{"compound": "gas-phase dissociation AsH2(vinyl)⁺ → AsH(vinyl)⁺ + H", "method": "ωB97M-V//ωB97X-D3(BJ)", "remark": "not checked against measurements", "dissociation energy at 0 K [eV]": 2.22}
{"compound": "reaction VO(OH)⁺(g) → VO(g) + OH⁺(g)", "method": "ωB97M-V//ωB97X-D3(BJ)", "remark": "not checked against measurements", "dissociation energy at 0 K [eV]": 9.37}
{"compound": "fragmentation pathway [BaCl2]⁺ → BaCl + [Cl]⁺ (gas phase)", "method": "ωB97M-V//ωB97X-D3(BJ)", "remark": "not checked against measurements", "dissociation energy at 0 K [eV]": 9.17}
{"compound": "rearranged PdH2⁺ → PdH⁺ + H (gas phase)", "method": "ωB97M-V//ωB97X-D3(BJ)", "remark": "not checked against measurements", "dissociation energy at 0 K [eV]": 3.11}
{"compound": "the gas-phase dissociation Hf(OMe)4(OH2)⁺ → Hf(OMe)3(OH2) + OCH3⁺ (rearranged)", "method": "ωB97M-V//ωB97X-D3(BJ)", "remark": "not checked against measurements", "dissociation energy at 0 K [eV]": 3.91}
{"compound": "the gas-phase dissociation RuH(PF3)2⁻ → Ru(PF3)2⁻ + H", "method": "ωB97M-V//ωB97X-D3(BJ)", "remark": "not checked against measurements", "dissociation energy at 0 K [eV]": 3.04}
{"compound": "SiHF2I⁻(g) → SiHF2(g) + I⁻(g)", "method": "ωB97M-V//ωB97X-D3(BJ)", "remark": "not checked against measurements", "dissociation energy at 0 K [eV]": 0.87}
{"compound": "gas-phase dissociation SnCl3(OiPr)⁺ → SnCl2(OiPr) + Cl⁺", "method": "ωB97M-V//ωB97X-D3(BJ)", "remark": "not checked against measurements; the ion is at best metastable", "dissociation energy at 0 K [eV]": 6.97}
{"compound": "unimolecular decomposition H2CS⁻ → S + CH2⁻ in vacuum", "method": "ωB97M-V//ωB97X-D3(BJ)", "remark": "not checked against measurements", "dissociation energy at 0 K [eV]": 5.53}
{"compound": "gas-phase dissociation Fe(CO)4(CNMe)⁺ → Fe(CO)4 + CNMe⁺", "system": "CNMe: methyl isocyanide", "method": "ωB97M-V//ωB97X-D3(BJ)", "remark": "not checked against measurements; the double hybrid and the other functionals disagree; far from the other functionals; a ground state's spin is unsure", "dissociation energy at 0 K [eV]": 6.51}
{"compound": "gas-phase dissociation NHEt⁺ (rearranged) → C2H5⁺ + NH", "system": "parent molecule: ethylaminyl radical", "method": "ωB97M-V//ωB97X-D3(BJ)", "remark": "not checked against measurements", "dissociation energy at 0 K [eV]": 6.07}
{"compound": "gas-phase dissociation Ti(NEtMe)4⁻ → Ti(NEtMe)3⁻ + NEtMe", "method": "ωB97M-V//ωB97X-D3(BJ)", "remark": "not checked against measurements", "dissociation energy at 0 K [eV]": 3.66}
{"compound": "fragmentation pathway [MoCl4(OH)]⁺ → MoCl3(OH) + [Cl]⁺ (gas phase)", "method": "ωB97M-V//ωB97X-D3(BJ)", "remark": "not checked against measurements", "dissociation energy at 0 K [eV]": 5.83}
{"compound": "the gas-phase dissociation SiH2(OMe2)⁺ → SiH2⁺ + Me2O", "method": "ωB97M-V//ωB97X-D3(BJ)", "remark": "not checked against measurements", "dissociation energy at 0 K [eV]": 2.94}
{"compound": "unimolecular decomposition SO2⁻ → O + SO⁻ in vacuum", "method": "ωB97M-V//ωB97X-D3(BJ)", "remark": "not checked against measurements", "dissociation energy at 0 K [eV]": 5.55}
{"compound": "gas-phase dissociation AlMe2(iPr)⁻ → AlMe2⁻ + iPr", "method": "ωB97M-V//ωB97X-D3(BJ)", "remark": "not checked against measurements; the ion is at best metastable", "dissociation energy at 0 K [eV]": 2.14}